We ran HSE06 on r2SCAN+rVV10 geometries on zinc blende AlN co-doped with 8.33% Ca and 4.17% V on the cation sites (cell and ions relaxed to zero stress, single Al42Ca4V2N48 SQS cell) (remark: not checked against measurements) and found that its valence band edge relative to the wurtzite VBM, with levels aligned at the anions is 0.49 eV and its shift of the conduction band minimum from its wurtzite-phase value, referenced to the anions is -0.37 eV.

When F at O's lattice site in an m-HfO2(010) stack between TiN(001) electrodes, excess O 3.7 nm⁻² (in m-HfO2, 10.0 Å from the outermost atomic plane of the electrode at interface 1, coordinated by 3 Hf, 9.4×10¹³ cm⁻²) is calculated with LAK (remark: one site in one model), the charge state of the defect when the electrode sets the Fermi level is 1 e, the defect-to-electrode electron transfer (Bader charge analysis) is 0.59 and the net Bader charge of the F atom is -0.82 e.

When Zr5GeSb3 (P6_3/mcm) (cell and coordinates from the r²SCAN meta-GGA) is calculated with r2SCAN + Boltzmann transport with a constant mean free path (remark: not checked against measurements), the transverse orbital magnetoresistance Δρ/ρ at Bλ = 100 T nm (averaged over three axes) is 4.8 %, the transverse orbital magnetoresistance Δρ/ρ at Bλ = 1000 T nm (averaged over three axes) is 92 %, the orbital Δρ∥/ρ0 averaged over three axes at Bℓ = 100 T·nm is 2.6 % and the orbital Δρ∥/ρ0 averaged over three axes at Bℓ = 1000 T·nm is 36 %.

We ran ωB97M-V/SMD//B3LYP-D4 on the second transition state in the aqueous cleavage of the Si-O bond of Si(OH)3-OSi(OH)F2 (a cluster model of SiO2) by OH⁻ (3 further explicit waters, etchant at 1 mol/L, associative path; at this point: Si-O breaks) and found that its Wiberg bond order between the central Si and the leaving O is 0.23, its IAO charge on the central Si atom is 1.90 e and its IAO partial charge of the leaving oxygen atom is -1.06 e.

When Ba-substituted m-phase ZrO2 (P21/c) with a Ba cation fraction of 6.25% and a compensating O-vacancy fraction of 3.12% (coherent with the (111) plane of the polar phase at -2% biaxial strain, in its own most stable orientation, one SQS supercell (Zr30Ba2O62)) is calculated with r2SCAN+rVV10, the average volume per cation is 35.13 Å3 and the mean in-plane stress (tensile positive) is -2.5 GPa.

We ran r2SCAN with semicore states on an O atom (bonded to 1 Ga and 2 Zn at 1.80 to 2.10 Å) in low-density a-InGaZnO4 (ρ = 4.75 g/cm³) (defect-free, melt-quenched sample 2) (remark: such values missed their lab check; a learned potential made the glass) and found that its NQCC C_Q for ¹⁷O is 4.51 MHz.

We ran LAK on r2SCAN geometries on interstitial H (charge 0; as H on metal; nearest metals Zn at 1.7 Å, Zn at 2.4 Å, Ga at 2.6 Å, Zn at 2.9 Å and Ga at 3.0 Å) in amorphous Ga-Zn oxide (Ga:Zn = 1:1) (remark: not checked against measurements; a learned potential made the glass; this form is never the stable one in HSE06) and found that its rms width of the whole ESR spectrum from In, Ga and H hyperfine coupling is 16.2 mT, its standard deviation σ of the entire In, Ga and H hyperfine pattern in ESR after removing the nucleus with the largest contribution is 1.3 mT and its unpaired-spin participation ratio relative to the cell size (about 160 atoms) is 0.037.

We ran HSE on the v_O–v_O complex in hafnium zirconate (Pc) (polar orthorhombic phase, Hf and Zr in alternate (001) planes, charge +1, spin 1/2, on the O site with 1 Hf and 2 Zr at a mean 2.11 Å and the O site with 2 Hf and 2 Zr at a mean 2.19 Å, about C1 symmetry, nucleus: Hf with 6 O at 2.03 to 2.24 Å, 3.91 Å from the atom with the most spin) (remark: the isotropic part lacks core polarization) and found that its smallest-magnitude principal value of the ¹⁷⁷Hf hyperfine tensor is 78.6 MHz, its intermediate-magnitude principal value of the ¹⁷⁷Hf hyperfine tensor is 80.2 MHz and its ¹⁷⁷Hf HFC principal value Aii (greatest in magnitude) is 102 MHz.

When an isolated 3.11 nm thick (110) slab of copper dialuminide (I4/mcm) (29 atomic layers, symmetric Al termination, as-cut d12 = 1.35 Å to the subsurface Al layer, T = 300 K, I ∥ [001]) is calculated with RPBE on rescaled r2SCAN geometries (remark: not checked against measurements), the G_ball/W (ΔEF = -0.2 eV) is 34.3 G₀/nm, the G_ball/W (ΔEF = -0.1 eV) is 36.9 G₀/nm, the G_ball/W (ΔEF = +0.1 eV) is 36.1 G₀/nm and the G_ball/W (ΔEF = +0.2 eV) is 34.0 G₀/nm.

When one impact of a neutral 14.3 eV Xe atom on Pt(111) without adsorbates (incidence angle 45° from the surface normal, impact parameters 1.63 and 1.95 Å to two top-layer Pt atoms, slab at 0 K, at peak force on the projectile) is calculated with r2SCAN molecular dynamics (remark: one trajectory, not a mean), the net force on the projectile is 14.7 eV/Å, the instantaneous distance of the projectile from the nearest platinum atom is 2.14 Å, the projectile position along the inward surface normal, with the highest host atom as zero is -1.57 Å and the projectile's kinetic energy is 8.12 eV.

When Ni adatom on free-standing monolayer GaSe is calculated with HSE (remark: the same atoms are lower as another defect; such values missed their lab check), the (+1/0) level relative to the valence band maximum is 1.50 eV, the (+1/0) level's depth below the conduction band minimum is 1.35 eV, the defect level ε(+1/0) with respect to the vacuum level is -4.81 eV, the (0/−1) level relative to the valence band maximum is 2.14 eV, the (0/−1) level's depth below the conduction band minimum is 0.71 eV and the defect level ε(0/-1) with respect to the vacuum level is -4.17 eV.

When an isolated Li⁰–Xe⁰ atom pair (lowest state found, referenced to the free atoms) is calculated with scalar-relativistic r2SCAN (remark: not checked against measurements), the potential energy of interaction with the atoms 0.35 Å apart is 950.7 eV, the potential energy of interaction with the atoms 0.4 Å apart is 689.9 eV, the potential energy of interaction with the atoms 0.45 Å apart is 517.6 eV, the potential energy of interaction with the atoms 0.5 Å apart is 396.7 eV, the potential energy of interaction with the atoms 0.6 Å apart is 240.7 eV and the potential energy of interaction with the atoms 0.7 Å apart is 150.4 eV.

When an N atom (bonded to 2 H and C) of intact adsorbed aniline on bare NiSi(010), in the setting Pnma, whose b is the shortest axis (coverage 0.89 per nm²) is calculated with PBEsol ΔSCF on r2SCAN+rVV10 geometries (remark: not checked against measurements; the thin slab distorts; the surface is metastable, as it has a lower form), the core-level N 1s binding-energy shift (relative to N bonded to 2 H and C in gaseous aniline, after adding the adsorbate-free surface's work function) is -0.67 eV.

When ClF on the bare copper (111) surface (coverage 1.14 per nm², reacted: split into F (on Cu) and Cl (on Cu), 1 Cl-F bond opened) is calculated with vdW-DF2, the length of the shortest adsorbate-to-surface Cl-Cu bond is 2.45 Å.

When the electron-induced dipolar dissociation of gaseous SiCl(OSiH3) into SiCl⁺ and SiH3O⁻ is calculated with PBE0-D3(BJ)//ωB97X-D3(BJ) (remark: not checked against measurements), the thermodynamic energy threshold E_thr at 0 K is 9.65 eV.

When gaseous Co2(CO)8 (name: dicobalt octacarbonyl) is calculated with ωB97M-V//ωB97X-D3(BJ) (remark: not checked against measurements; spin-contaminated), the VDE (rearranged anion) is 2.63 eV.

When the reaction CH3NH2* → CH2NH2* + H* on Si-terminated tetragonal WSi2(112) is calculated with RPBE//rev-vdW-DF2 (remark: not checked against measurements), the surface reaction energy ΔE, each adsorbate in its own cell is 0.04 eV.

When the gas-phase dissociation CF3CF=CH2⁺ → CF3CFCH⁺ (rearranged) + H (parent molecule: 2,3,3,3-tetrafluoropropene) is calculated with ωB97M-V//ωB97X-D3(BJ) (remark: not checked against measurements), the dissociation energy at 0 K is 2.02 eV.

We ran rev-vdW-DF2//r2SCAN+rVV10 on the reaction [C4H9O3P]H* + Ru(EtCp)2 → [C4H9O3P]Ru(EtCp)* + EtCpH (Ru(EtCp)2 = bis(ethylcyclopentadienyl)ruthenium) at a full inhibitor layer of butylphosphonic acid (bound by BuPO3H2 + OH* → PC4H10O3* + H2O; 3.4 per nm²) on a-SiO2 (4.1 OH/nm²) (1.45 nm² surface unit cell) (remark: not checked against measurements; from a constrained structure, not a true saddle; one patch of a glass that a learned potential made; the slab has a lower form) and found that its transition-state energy relative to the separated reactants is 2.25 eV and its ΔE‡ (from the adsorbed state) is 3.07 eV.

We ran ωB97M-V//ωB97X-D3(BJ) on H loss from AlHI2⁺ to give AlI2⁺ in the gas phase (remark: not checked against measurements) and found that its dissociation energy at 0 K is 1.21 eV.

When a Ga atom (neighbours O at 1.84, 1.86, 1.87 and 1.89 Å; nearest metal In at 3.06 Å; 2.47 Å from the defect) at interstitial H (charge 0; as H on metal; nearest metals In at 1.9 Å, Ga at 2.5 Å, In at 3.0 Å, Zn at 3.2 Å and In at 3.3 Å) in amorphous In-Ga-Zn oxide (In:Ga:Zn = 2:1:1) is calculated with HSE06 on r2SCAN geometries (remark: a learned potential made the glass; the structure isn't a minimum in HSE06; this form is never the stable one in HSE06), the s-projected atomic spin population (PAW sphere) is -0.002 electrons, the l = 1 projected spin population in the atom's PAW augmentation sphere is -0.004 electrons and the nd↑ − nd↓ in the atom's PAW sphere is 0.001 electrons.

When gaseous TiF4(thf)⁺ (doublet, in loosely held pieces, cation of: tetrafluoro(tetrahydrofuran)titanium) is calculated with ωB97X-D3(BJ), the minimum interatomic separation between Ti and F is 1.727 Å and the d(Ti–O) is 4.131 Å.

We ran ωB97M-V//ωB97X-D3(BJ) on the Cl-loss channel forming SnCl2(NiPr2)⁻ in DEA to gaseous SnCl3(NiPr2) (remark: not checked against measurements) and found that its thermodynamic energy threshold E_thr at 0 K is 0.24 eV.

We ran rev-vdW-DF2//r2SCAN+rVV10 on HfCl4 adsorbed on a full inhibitor layer of aniline (bound by aniline → C6H6N* + ½ H2; 4.5 per nm²), less one molecule per cell, on bare TiN(100) (1.78 nm² cell) (remark: not checked against measurements) and found that its molecular E_ads, negative for exothermic adsorption is -0.53 eV.